PBEsol run on WCoGe (space group #189), ISPIN = 1 (remark: doubtful: it includes the strain energy of another functional's geometry) finished: energy relative to the ferromagnetic start = 0.97 meV per Co atom
r²SCAN+rVV10 run on Co2Pd (space group Cmcm), no spin (remark: doubtful: it includes the strain energy of another functional's geometry) finished: energy relative to the ferromagnetic start = 690.5 meV per Co atom
PBEsol run on BaLaCo2O6 (space group P4/mmm), no spin (remark: doubtful) finished: energy relative to the ferromagnetic start = 220.0 meV per Co atom
WC run on Co3Ag3Sn2 (space group R3m), spins alternating (10-10) planes (remark: doubtful: it includes the strain energy of another functional's geometry) finished: energy relative to the ferromagnetic start = -20.69 meV per Co atom